Computed values

Q: What does GGA-PBE give for NbTiO4 (space group I-4m2)?
A: The average volume per atom is 13 Å³ per atom.

Task: estimate the SevenNet-0 (machine-learned potential) result for Ni₂Pd₂GeSi₃ (space group No. 6) (remark: doubtful: it relaxed to a cell whose proportions differ from the given one's by over 8%).
Answer: GH 32.57 GPa, E_VRH 91.12 GPa, VRH Poisson's ratio 0.399, polycrystalline longitudinal sound velocity 5.166 km/s, aggregate shear-wave velocity VS 2.119 km/s and elastic Debye temperature θD 296.7 K

Task: estimate the GGA-PBEsol result for NbGaSr₂O₆ (space group No. 123) (remark: without LO-TO splitting).
Answer: maximum zone-center phonon frequency (no LO-TO splitting) 752 cm-1

Task: estimate the MACE-MPA-0 (machine-learned potential) result for Zn₂CuMgO₄ (space group No. 6).
Answer: average volume per atom 12 Å³ per atom

Task: estimate the GGA-PBE result for zirconium disilicide (space group No. 70) (+3% equibiaxial strain in (001)).
Answer: calculated bandgap 0.0 eV
Measurements on unstrained ZrSi2 (Cmcm) find a band gap of 0 eV (metallic, no gap).

Q: What does DFT-LDA give for KCuVN2 (space group P-4m2) (-1% biaxial strain in the (001) plane) (remark: doubtful)?
A: The magnetic moment is 0.0 μB per atom.

Task: estimate the SCAN result for AlGaN₂ (space group No. 156) (P3m1-type order, 17% pairs of dissimilar atoms) (remark: doubtful: it includes the strain energy of another functional's geometry).
Answer: relative energy taking the P3m1 atomic ordering with 33% unlike-species pairs as zero -0.075 meV per atom

Task: estimate the DFT-LDA result for TaBiPb₂O₆ (space group No. 123).
Answer: average DOS within approximately ±0.2 eV of the Fermi level 0.215 states/eV per atom

Task: estimate the MACE-MPA-0 (machine-learned potential) result for In2BP3 (space group P3m1).
Answer: ΔHf 0.1 eV/atom

Q: What does GGA-PBEsol give for ScYSi₂O₇ (space group No. 5)?
A: The shortest bond length from Si to its first coordination sphere is 1.638 Å and the longest center-to-vertex distance in the Si coordination polyhedron is 1.655 Å.

Task: estimate the SevenNet-l3i5 (machine-learned potential) result for Sn₃AuZr₅ (space group No. 193).
Answer: bulk elastic modulus 104 GPa

Task: estimate the GGA-PBEsol result for Tl₃AsSe₂S (space group No. 8).
Answer: lattice constant a 7.271 Å, b-axis lattice constant 9.585 Å, length of lattice vector c 6.086 Å, ρ_calc 7.699 g/cm³, average nearest-neighbor distance 2.650 Å and conventional unit cell angle β 116.8 degrees

Task: estimate the DFT-LDA result for CuNiFe₂ (space group No. 8).
Answer: magnetic moment 1.2 μB per atom

Task: estimate the PET-OMat-S (machine-learned potential) result for Zn₂Hg₂S₃Se (space group No. 156).
Answer: bulk elastic modulus 54 GPa

Task: estimate the r2SCAN+D3(BJ) result for aluminum arsenide (space group No. 63) (remark: doubtful: it includes the strain energy of another functional's geometry).
Answer: ΔHf -0.3 eV/atom
Experimentally, AlAs (zincblende, F-43m) has a formation enthalpy of -116.3 kJ/mol (300 K).

Q: What does GGA-PBE give for Zr₃HfSi₃Ge (space group No. 6) (lattice parameters set to HfTi₃Si₃Ge values)?
A: The average nearest-neighbor distance is 2.524 Å and the mean distance between the zirconium site and the 7 closest atoms is 2.684 Å.

Q: What does DFT-LDA give for PtNiTe2 (space group R3m)?
A: The average DOS within approximately ±0.2 eV of the Fermi level is 0.521 states/eV per atom, the average electron speed at the Fermi level is 7.004 10⁵ m/s, the GH is 26.11 GPa, the E_VRH is 70.20 GPa, the stiffness matrix element C11 is 145.5 GPa and the stiffness matrix element C12 is 79.94 GPa.

Q: What does r2SCAN+rVV10 give for Fe₂PCl (space group No. 99) (under uniaxial strain of -2% in the [110] direction)?
A: The average DOS within approximately ±0.2 eV of the Fermi level is 0.495 states/eV per atom, the average electron speed at the Fermi level is 3.254 10⁵ m/s, the DOS spin polarization near EF is 8.77 % and the largest on-site spin moment is 2.559 Bohr magnetons.

Task: estimate the GGA-PBEsol result for Ag₃InO₂ (space group No. 166).
Answer: average DOS within approximately ±0.2 eV of the Fermi level 0.146 states/eV per atom

Q: What does DFT-LDA give for PtNi3GeSi3 (space group Pm) (+3% shear strain between [010] and [100])?
A: The average nearest-neighbor distance is 2.297 Å, the shortest bond length from Pt to its first coordination sphere is 2.353 Å and the longest center-to-vertex distance in the Pt coordination polyhedron is 2.784 Å.

Q: What does HSE give for HgCdMg₂Te₄ (space group No. 8)?
A: The calculated direct band gap is 1.806 eV.

Q: What does GGA-PBEsol give for Ti2TaMoSe8 (space group Pmm2)?
A: The average DOS within approximately ±0.4 eV of the Fermi level is 0.484 states/eV per atom.

Task: estimate the PET-OMAD-S (machine-learned potential) result for Nb₃TiHf₂N₆ (space group No. 156) (under uniaxial strain of +1.5% in the [112̄0] direction).
Answer: strain energy Es 2.337 meV per atom and uniaxial stress (tension positive) 4.595 GPa

Task: estimate the PET-MAD-S 1.6 (machine-learned potential) result for NbTaLi₂O₆ (space group No. 148) (under uniaxial strain of -1.5% in the [112̄0] direction).
Answer: strain energy Es 1.601 meV per atom and uniaxial stress (tension positive) -3.224 GPa